Simulation summary

## orthorhombic ZrMoSi [Pnma]
r2SCAN meta-GGA results
spin polarisation of the current, negative for the minority spin: 0.0 %
lowest plasma frequency of any direction: 2.55 eV
highest plasma frequency of any direction: 3.28 eV
resistivity times mean free path: 21.9 10⁻¹⁶ Ω m²
resistivity times mean free path, along the best axis: 18.3 10⁻¹⁶ Ω m²
resistivity times mean free path, along the worst axis: 27.7 10⁻¹⁶ Ω m²